Calculated properties

Crystal  Symmetry  Method  Result
CaSn$_4$  Cmmm  r²SCAN  share of sunlight that a flat surface absorbs 17 %; plasmonic quality −ε1/ε2 at 532 nm 1.57; reflectance at 532 nm 81 %; transmittance of daylight through a film 10 nm thick 17 %; contrast of the reflectance between polarisations at 532 nm 2 points; ratio of the second-greatest to the greatest of the three principal plasma energies 0.99
Sr$_3$Mg$_3$CuCd$_2$  P-62m  a learned potential, Reuss's bound at 300 K, on a structure that the potential relaxed and DFT didn't  Reuss bulk modulus at 300 K by a learned potential 28.9 GPa
LaMgPb  I4/mmm  r²SCAN+rVV10  magnetic moment 0.00 μB/atom
monoclinic perovskite BiScO$_3$  -  a calculation of effective masses (r²SCAN on HSE06's structure, without spin-orbit coupling)  hole mass in the lightest direction 2.36 mₑ; hole mass in the heaviest direction 3.67 mₑ; holes' distance to the next band at their edge 0.16 eV; electrons' least distance to the next band, among the states near their edge 0.66 eV; holes' least distance to the next band, among the states near their edge 0.03 eV; distance from the electrons' edge to the other spin's 0.00 eV